Simulation summary

DFT (PBEsol) gives tetragonal Ba4MgCuGe4O14 [No. 81] a net moment of 0.04 μB per atom.
r2SCAN+rVV10 predicts that monoclinic TiCr2S6 [No. 12] has a net moment of 0.50 μB per atom.
SOGGA gives cubic Ba2LaRuO6 [No. 225] (remark: not the ground state) a net moment of 0.30 μB per atom.
HISS gives rhombohedral RbGdSe2 [No. 166] a net moment of 1.75 μB per atom.